Computed values

We ran r2SCAN+rVV10 on single-layer NbOI2 with the NbOI2 structure (at +2% strain along the metal-oxygen chain axis with the other axis held, uniform polarization reversal at fixed lattice, s is the path length over all atoms) (remark: not checked against measurements) and found that its polar displacement of the metals along the metal-oxygen chain axis at s = 0.06 Å is 0.17 Å, its polar displacement of the metals along the metal-oxygen chain axis at s = 0.12 Å is 0.14 Å, its polar displacement of the metals along the metal-oxygen chain axis at s = 0.2 Å is 0.09 Å, its polar displacement of the metals along the metal-oxygen chain axis at s = 0.3 Å is 0.02 Å and its polar displacement of the metals along the metal-oxygen chain axis at s = 0.38 Å is 0.00 Å.